First-principles data

[PBEsol] Cs2PtIClBr2 (Pm): enthalpy of formation = -1.28 eV atom⁻¹
[DD-PBE0] rhombohedral BaTiO3 (R3m): theoretical maximum gap around the Fermi energy = 3.926 eV, theoretical energy of the lowest unoccupied state relative to the highest occupied state = 3.926 eV; vs experiment: BaTiO3 (P4mm): band gap = 3.3 eV (n-type)
[PBEsol] TiFe2Al (P4/mmm), neutral Fe vacancy, 32-atom cell, from the pure elements: formation enthalpy = 1.83 eV
[HSE06] intermetallic Fe2Pd3Ni (C2/m): DOS near EF (about ±0.2 eV) = 0.283 states/eV per atom, spin polarization near EF = -35.13 %, largest single-site spin moment (m_max) = 3.619 μ_B
[HSE06] AlInGe2O7 (Imma): theoretical band-gap energy = 3.63 eV
[HSE06] dysprosium copper silicide DyCuSi (P6_3/mmc): total magnetic moment per atom = 1.70 μB per atom
[TM] Au12CuIn3 (Amm2), neutral Au vacancy (site 5 of 7), 32-atom cell: DOS near EF (about ±0.4 eV) = 0.327 states/eV per atom
[OFR2] intermetallic NbMn2 (P6_3/mmc): DOS near EF (about ±0.4 eV) = 1.446 states/eV per atom
[HSE03] potassium indium bromide K3In2Br5 (I4/mmm), neutral indium-on-potassium antisite (site 1 of 2), supercell size: 30 atoms: theoretical maximum gap around the Fermi energy = 2.194 eV, theoretical energy of the lowest unoccupied state relative to the highest occupied state = 2.194 eV
[SevenNet-l3i5 (machine-learned potential)] Ga5Al3P5As3 (P1), neutral Ga vacancy (site 2 of 5), 32-atom cell, from the pure elements: formation enthalpy = 1.67 eV
[r2SCAN] molybdenum nitride Mo3N2 (R-3c), (10-11) facet, 6.2 Å thin film: avg. NN distance rNN = 2.035 Å, slab thickness d between the centres of the outermost atoms = 5.287 Å, shortest interatomic distance d_min = 1.996 Å
[r2SCAN] Zn3Al2Si3N8 (Pm), C substituting for N (site 7 of 8), 12.5% C: DOS near EF (about ±0.4 eV) = 0.123 states/eV per atom
[PBEsol] (10-10) intermetallic CoCuSn6 surface (R-3), 3.5 Å thin film: electron work function = 4.41 eV
[vdW-DF-cx] intermetallic SrCa3Mg (Pm-3m), indium incorporated on the magnesium sublattice, site fraction 1/6 (remark: doubtful: it includes the strain energy of another functional's geometry): substitutional energy = -1.09 eV
[r2SCAN+D3(BJ)] CdI2-type VBr2 (P-3m1), ultrathin sheet, N = 4 layers (remark: not the ground state): theoretical band-gap energy = 2.16 eV
[r2SCAN] intermetallic NpSn3 (P4/mmm), calcium incorporated on the neptunium sublattice, site fraction 1/8: DOS near EF (about ±0.4 eV) = 0.693 states/eV per atom, spin polarization near EF = 12.57 %, total magnetic moment per cell = 3.627 μ_B, largest single-site spin moment (m_max) = 3.957 μ_B